Formula	Symmetry	System	Theory	Result
Y2I3	C2/m, No. 12	neutral Y vacancy defect (VY) (9-fold site), 30-atom supercell	HSE06+D3(BJ)	computed largest Eg near the Fermi energy 0.525 eV; computed highest occupied to lowest unoccupied eigenvalue gap 0.079 eV; total spin magnetic moment of the cell 3 Bohr magnetons; highest spin moment of any atom 0.521 Bohr magnetons
PdMgF6	R-3, No. 148	Be dopant on a Mg site (BeMg), 1 in every 4 substituted	HSE	computed largest Eg near the Fermi energy 3.974 eV; computed highest occupied to lowest unoccupied eigenvalue gap 3.974 eV
MgHgSn2As4	I-4	Pb substituting for Sn (site 1 of 2), 1 in 8	HSE	computed largest Eg near the Fermi energy 0.260 eV; computed highest occupied to lowest unoccupied eigenvalue gap 0.260 eV
Al4As3Sb	P3m1, No. 156	neutral Al self-interstitial (Al_i), 64-atom supercell	AM05	computed largest Eg near the Fermi energy 0.604 eV; computed highest occupied to lowest unoccupied eigenvalue gap 0.000 eV
TiZr2Pb3O9	Amm2, No. 38	-	r²SCAN	computed largest Eg near the Fermi energy 3.229 eV; computed highest occupied to lowest unoccupied eigenvalue gap 3.229 eV
SnFrBr3	Pm-3m, No. 221	neutral Fr self-interstitial (Fr_i), 35-atom supercell	HLE17	computed largest Eg near the Fermi energy 1.888 eV; computed highest occupied to lowest unoccupied eigenvalue gap 0.000 eV
Ba3NaSbO6	R-3c, No. 167	neutral Ba vacancy defect (VBa), 44-atom supercell	DSH	computed largest Eg near the Fermi energy 3.662 eV; computed highest occupied to lowest unoccupied eigenvalue gap 2.294 eV; total spin magnetic moment of the cell 2 Bohr magnetons; highest spin moment of any atom 0.786 Bohr magnetons
HfCuScSe4	Imma, No. 74	Ag dopant on a Cu site (AgCu), 1 in every 4 substituted	SCAN0	computed largest Eg near the Fermi energy 1.600 eV; computed highest occupied to lowest unoccupied eigenvalue gap 1.600 eV